We ran DD-r²SCAN on nickel on the yttrium site (NiY) in cubic yttria (at the Y site with 6 O neighbors (average distance 2.28 Å), spin moment 0 μB in the +1 charge state and 1 μB in the 0 charge state) (remark: such values missed their lab check) and found that its ΔE_rel at q = +1, initial geometry q = 0 is 0.97 eV, its Huang–Rhys S of the final charge state +1 after a vertical transition at the geometry of charge state 0 is 24, its effective harmonic phonon energy of the q = +1 potential energy curve in the +1/0 configuration coordinate diagram is 34 meV, its ΔE_rel at q = 0, initial geometry q = +1 is 1.14 eV, its Huang–Rhys S of the final charge state 0 after a vertical transition at the geometry of charge state +1 is 31 and its effective harmonic phonon energy of the q = 0 potential energy curve in the +1/0 configuration coordinate diagram is 32 meV.

When Mg on Al's site in wurtzite AlN (P63mc) (net spin 1 μB at charge 0 and 0 μB at charge -1) is calculated with r2SCAN (remark: from an extrapolated curve; such values missed their lab check), the ΔE_rel at q = 0, initial geometry q = -1 is 0.37 eV and the Huang–Rhys S of the final charge state 0 after a vertical transition at the geometry of charge state -1 is 5.6.

We ran DD-r²SCAN on the vacancy-hydrogen pair (V_Ga–H_i) in β-gallium(III) oxide (Ga sublattice position coordinated by 4 O atoms, mean separation 1.84 Å, total spin magnetization 2 μB (charge state 0), 1 μB (charge state -1), metastable state of the 0 defect) (remark: one charge is never the lowest (negative U); the spin is unsure; such values missed their lab check) and found that its ΔE_rel at q = 0, initial geometry q = -1 is 1.24 eV, its Huang–Rhys S of the final charge state 0 after a vertical transition at the geometry of charge state -1 is 30, its effective harmonic phonon energy of the q = 0 potential energy curve in the 0/-1 configuration coordinate diagram is 35 meV, its ΔE_rel at q = -1, initial geometry q = 0 is 1.59 eV, its Huang–Rhys S of the final charge state -1 after a vertical transition at the geometry of charge state 0 is 37 and its effective harmonic phonon energy of the q = -1 potential energy curve in the 0/-1 configuration coordinate diagram is 39 meV.

When C on O's site next to interstitial Cu in α-quartz SiO2 (P3221) (net spin 1 μB at charge 0 and 0 μB at charge -1, in a metastable form at charge -1) is calculated with r2SCAN (remark: such values missed their lab check), the ΔE_rel at q = 0, initial geometry q = -1 is 1.02 eV, the Huang–Rhys S of the final charge state 0 after a vertical transition at the geometry of charge state -1 is 22, the effective harmonic phonon energy of the q = 0 potential energy curve in the 0/-1 configuration coordinate diagram is 35 meV, the ΔE_rel at q = -1, initial geometry q = 0 is 0.98 eV, the Huang–Rhys S of the final charge state -1 after a vertical transition at the geometry of charge state 0 is 21 and the effective harmonic phonon energy of the q = -1 potential energy curve in the 0/-1 configuration coordinate diagram is 34 meV.